Relaxed structures from a DFT study of the reaction CH3OH* → CH2OH* + H* on Ru(10-15) precovered with 8.9 O per nm²

They can include metastable forms and reference structures, such as a clean host or a free molecule. Learned potentials proposed many of the starting structures, and made any amorphous part.

A slab (O12Ru80), relaxed in rev-vdW-DF2 with the first 40 atoms held:
92
Lattice="12.5651 0 0 -1.1695 10.7792 0 0 0 25" pbc="T T F"
Ru 6.883 0.747 6
Ru 6.591 3.442 6
Ru 6.299 6.136 6
Ru 6.006 8.831 6
Ru 0.308 0.034 6.134
Ru 0.016 2.728 6.134
Ru -0.276 5.423 6.134
Ru -0.569 8.118 6.134
Ru 4.544 1.856 6.803
Ru 4.252 4.551 6.803
Ru 3.96 7.246 6.803
Ru 3.667 9.941 6.803
Ru 10.535 1.143 6.937
Ru 10.242 3.838 6.937
Ru 9.95 6.533 6.937
Ru 9.657 9.227 6.937
Ru 2.498 0.271 7.607
Ru 2.205 2.966 7.607
Ru 1.913 5.661 7.607
Ru 1.621 8.355 7.607
Ru 8.196 2.252 7.741
Ru 7.903 4.947 7.741
Ru 7.611 7.642 7.741
Ru 7.318 10.337 7.741
Ru 0.159 1.381 8.411
Ru -0.134 4.075 8.411
Ru -0.426 6.77 8.411
Ru -0.718 9.465 8.411
Ru 6.149 0.667 8.544
Ru 5.857 3.362 8.544
Ru 5.564 6.057 8.544
Ru 5.272 8.752 8.544
Ru 10.385 2.49 9.214
Ru 10.092 5.185 9.214
Ru 9.8 7.88 9.214
Ru 9.508 10.574 9.214
Ru 3.81 1.777 9.348
Ru 3.518 4.471 9.348
Ru 3.225 7.166 9.348
Ru 2.933 9.861 9.348
Ru 8.367 0.907 10.017
Ru 8.061 3.596 10.01
Ru 7.772 6.309 10.009
Ru 7.438 8.989 9.983
Ru 1.773 0.162 10.143
Ru 1.454 2.904 10.113
Ru 0.876 8.286 10.114
Ru 1.19 5.555 10.156
Ru 5.966 2.017 10.794
Ru 5.679 4.704 10.79
Ru 5.38 7.414 10.82
Ru 5.095 10.083 10.813
Ru 11.658 4.008 10.895
Ru 11.363 6.683 10.93
Ru 11.134 9.383 10.907
Ru 11.963 1.295 10.95
Ru 3.958 0.428 11.624
Ru 3.702 3.138 11.64
Ru 3.382 5.804 11.616
Ru 9.077 7.788 11.741
Ru 3.102 8.517 11.654
Ru 8.806 10.512 11.74
Ru 9.644 2.383 11.828
Ru 9.317 5.15 11.8
Ru 1.593 1.498 12.335
Ru 0.977 6.883 12.361
Ru 7.572 0.927 12.467
Ru 1.2 4.293 12.474
Ru 7.015 6.115 12.466
Ru 6.679 8.908 12.507
Ru 0.649 9.717 12.485
Ru 7.42 3.533 12.609
Ru 11.524 5.425 13.143
Ru 12.157 0.092 13.214
Ru 11.844 2.574 13.229
O 2.489 2.977 13.245
Ru 11.257 7.966 13.151
O 8.537 9.11 13.171
O 1.911 8.356 13.268
Ru 5.329 1.947 13.365
Ru 5.044 4.632 13.366
Ru 4.824 7.305 13.369
Ru 4.529 10.071 13.37
O 8.629 2.218 13.589
O 8.327 5.075 13.591
O 0.083 4.221 14.177
O -0.497 9.392 14.172
O 5.326 0.584 14.713
O 11.817 1.291 14.65
O 4.885 3.257 14.682
O 4.722 5.963 14.709
O 4.638 8.685 14.681
